DFT results

Compound; Space group; System; Method; Remark; Result
CHOH adsorbed on Ru(10-15); -; -; optB88-vdW//rev-vdW-DF2; the same calculation in rev-vdW-DF2 missed its lab check; E_f [CH4(g)/H2O(g)/H2(g) reference] 0.85 eV
a single Ir adatom on Mo(211); -; -; r2SCAN+rVV10; "the program warned about an electronic state; the slab's magnetism may be an artefact"; energy change upon incorporation by exchange with a surface atom 0.518 eV
copper (Cu); #225; freestanding 0.76-nm-thick (110)-oriented thin film, 6 layers of atoms, upper face decorated with ordered nitrogen adatoms (5.5 nm⁻²), J ∥ [1-10], T = 300 K; r²SCAN; "not checked against measurements; the adsorbed layer is unstable against desorbing as molecules"; "ballistic conductance per unit width 4.05 G₀/nm; ballistic conductance per unit area 0.413 ×10¹⁵ S/m²; per-area ballistic conductance ratio (G/A)/(G/A)_bulk 0.352; bulk-normalized conductivity (CRTA, same τ as bulk) 0.189; fraction of the adsorbate-free film's ballistic conductance along the same lattice direction 0.311"
Zn on Al's site near the interface of amorphous Al2O3 on amorphous InGaZn4O7; -; 5.2 Å into the amorphous Al2O3 from interface 1, at a site bonded to 4 O; TASK; "one site in one model; shallow levels aren't counted"; lowest-formation-energy charge state across the whole amorphous InGaZn4O7 band gap -1 e
P impurity in a Σ5(001) twist boundary of FCC Ir; -; dopant on Ir site, 2.71 dopant atoms/nm²; PBEsol + SOC + Landauer transport; "the same calculation in r2SCAN missed its lab check on pure metals' clean boundaries; the solute changed the boundary's structure; may not be converged"; "segregation-induced change in GB specific resistance 0.179 fΩ m²; area-normalized resistance 0.791 fΩ m²; R̄ 60.3 %; area-normalized Landauer conductance 0.7630 ×10¹⁵ S/m²"
gas-phase dissociation CF3O⁺ (much stretched) → COF2 + F⁺; -; parent molecule: trifluoromethoxy radical; ωB97M-V//ωB97X-D3(BJ); "not checked against measurements; DFT may falsely share the charge between the ion's pieces"; 0 K dissociation energy 5.74 eV
As substituting for Si at the (211) twin boundary in C11b WSi2; -; most favorable segregation site, 1 solute per 0.85 nm²; r²SCAN; -; "solute-to-nearest-Si distance for the As solute 2.65 Å; solute-to-nearest-W distance for the As solute 2.66 Å; atoms-in-molecules (AIM) charge of the As solute atom -0.38 e; volume of the Voronoi polyhedron around the As solute 15.8 Å3"
polar Pca2₁ ZrO2 containing Ga on 6.25% of cation sites together with compensating O-site vacancies on 1.56% of O sites; -; (111) film, -1% biaxial strain, one Zr30Ga2O63 SQS; LDA; "not checked against measurements; the polar phase is strongly distorted"; "lattice constant a 5.184 Å; b-axis lattice parameter 5.004 Å; cell parameter c 5.023 Å"
β-Si3N4(0001) with 6.0 NH2 and 6.0 NH per nm²; -; "band of the antisymmetric N-H stretch of NH2 bonded to Si (2 modes per cell) at the reacting site after the step N-MoF5* + NH3 → N-MoF4(NH2)* + HF (earlier: MoF6 binds at N-H and loses F as HF; one surface proton had also moved), 1.5 nm² cell"; r2SCAN+rVV10; "such values missed their lab check in r2SCAN+rVV10; the product may have lower forms"; "harmonic wave number of the lowest-energy mode in the band 3592 cm-1; upper end of the band's harmonic frequency range 3617 cm-1; harmonic wavenumber for polarization perpendicular to the surface 3610 cm-1; ν̃_harm for in-plane polarised light 3601 cm-1"
Mo(NH2)F3* dissociation to MoF3* + NH2* on β-Mo2N(001) (Mo/N termination); -; -; harmonic transition-state theory on r2SCAN+rVV10//rev-vdW-DF2; the same calculation in rev-vdW-DF2 missed its lab check on barriers; log10 of the reverse rate constant in s⁻¹ at 300 °C, per site at unit coverages 8.1
hafnium zirconate (HfZrO4); #7; Fe_{Hf} center, polar orthorhombic phase, Hf and Zr in alternate (001) planes, charge -1, spin 5/2, about C1 symmetry, nucleus: Zr with 7 O at 2.02 to 2.29 Å, 3.59 Å from the atom with the most spin; PBEsol on HSE06 geometries; "not checked against measurements; the sign means little, as η is near 1"; CQ(⁹¹Zr) 21.1 MHz
glassy HfO2; -; reaction Hf-O + H2 → Hf-H + H-O of one molecule with one Hf-O bond, one typical site with d(Hf–O) = 2.17 Å, CN(attacked Hf) = 7 O, CN(leaving O) = 4 Hf, ∠Hf–O–Hf = 101°, 106° and 130° to this bond; r2SCAN+rVV10; "barely checked against measurements; a learned potential made the glass; probably about 0.2 eV too low, to judge by coupled cluster on molecules; the search is unsure in glasses with a metal; the attacked bond doesn't fully break"; "reaction barrier measured from the free molecule and the empty glass 2.18 eV; barrier to reaction from the molecule's energetically most favourable state beside the bond 1.81 eV"
α-cristobalite SiO2(101) slab bearing 4.9 single silanols (≡Si-OH) per square nanometer of surface; -; "band of the bend of OH bonded to Si (mixed with the Si-O stretch of OH bonded to Si; the lower in wavenumber of 2 such; one mode per cell) at the reacting site before the step O-H* + HfBr4 → O-HfBr3* + HBr, cell area 1.6 nm²"; r2SCAN+rVV10; not checked against measurements; integrated IR absorption intensity per cell, polarised along the surface normal 3.5 km/mol
B_Si in CoSi2(111) (Si termination, depth 4.5 Å); -; -; BEEF-vdW on rescaled rev-vdW-DF2 geometries; "the same calculation in rev-vdW-DF2 missed its lab check on pure metals; the thin clean slab is slightly more stable with its upper planes slid; a whole plane shifted sideways, so it may depend on the slab's size"; B-on-Si defect formation energy E_f (chemical potentials: gas-phase BH3 − 3/2 H2 for B, elemental solid for Si) 0.50 eV
gas-phase dissociative electron attachment e⁻ + NbCl4(SMe) → NbCl4⁻ + SMe; -; -; r2SCAN-D4//ωB97X-D3(BJ); not checked against measurements; thermodynamic energy threshold E_thr at 0 K -0.22 eV
GaSb; F-43m; Sn on Ga's site at the antiphase boundary on (110), charge +1; HSE06 on r2SCAN geometries (VASP); not checked against measurements; E_seg at the site nearest the fault plane, negative for binding -0.190 eV
amorphous mixed oxide of indium, gallium and zinc in the atomic proportions 1:1:2; -; "O atom (of a hydroxyl; neighbours Zn at 2.03 Å (which has 4 O), Zn at 2.07 Å (4 O), In at 2.27 Å (6 O); H at 0.988 Å; 0.99 Å from the defect) at interstitial H (charge +1; as a hydroxyl; nearest metals Zn at 2.2 Å, Zn at 2.5 Å, Zn at 2.5 Å, In at 2.7 Å and Zn at 3.1 Å)"; r2SCAN with half a core hole; "such values missed their lab check; a learned potential made the glass"; "chemical shift of the O K absorption edge onset vs. the same atom with the defect absent 2.31 eV; O K-edge absorption centroid shift relative to the same atom without the defect 1.51 eV"
interstitially incorporated Mg in amorphous SiO2; -; defect charge +2, EF at mid-gap, mean over cells (lowest-energy site in each); DD-PBE0 on r2SCAN geometries; "not checked against measurements; a learned potential made the glass"; solution energy relative to an isolated Mg atom -2.81 eV
pentamolybdenum trisilicide (Mo5Si3); #140; C_{Si} center, Si on Wyckoff site 8h; LAK + defect scattering theory; not checked against measurements; Δρ0,avg/c in the dilute limit 35.0 μΩ cm per at.%
dipolar dissociation (DD) channel e⁻ + CoHCl2 → H⁻ + [CoCl2]⁺ + e⁻ (gas phase); -; -; r2SCAN-D4//ωB97X-D3(BJ); not checked against measurements; thermodynamic energy threshold E_thr at 0 K 10.85 eV
H-terminated Si(100)-(2×1), one H per surface dimer atom; -; ethanol adsorbed, 1.18 nm² supercell; ωB97M-V//r2SCAN+rVV10; not checked against measurements; molecular adsorption energy (negative if bound) -0.39 eV
gas-phase electron-impact dissociative ionization e + SiH2(CO) → SiH(CO)⁺ + H + 2e; -; -; CCSD(T)//ωB97X-D3(BJ); not checked against measurements; thermodynamic energy threshold E_thr at 0 K 11.00 eV
the gas-phase dissociation Si(nPr)(OMe)2⁺ → Si(OMe)2⁺ + nPr; -; -; ωB97M-V//ωB97X-D3(BJ); not checked against measurements; 0 K dissociation energy 4.38 eV
WF6/GaAs(110) adsorption system with a bare substrate; -; molecular adsorption, coverage 0.74 nm⁻²; ωB97M-V//r2SCAN+rVV10; the same calculation in r2SCAN+rVV10 missed its lab check; binding energy to the surface (negative if bound) -0.55 eV